Calculated properties

Pd2Se3 (Pbcn) was studied in HSE (remark: doubtful: it includes the strain energy of another functional's geometry), where its formation energy per atom equals -0.29 eV per atom.
Within GGA-PBEsol, Ag2HgSiS4 (I-42m) is found to have a formation energy per atom of -0.35 eV per atom.
LaY3Po4 (Pm-3m) was studied in GGA-PBEsol, where its formation energy per atom equals -1.03 eV per atom.
Within MACE-MPA-0 (machine-learned potential), Au3Sb2 (Pbam) (remark: doubtful: it relaxed to a cell whose proportions differ from the given one's by over 8%) is found to have a formation energy per atom of -0.01 eV per atom.